First-principles data

r2SCAN+rVV10 run on rhombohedral Sb2Te3 in R-3m, Mg_i defect finished: shortest Mg–Te bond length, q = +2 = 2.90 angstrom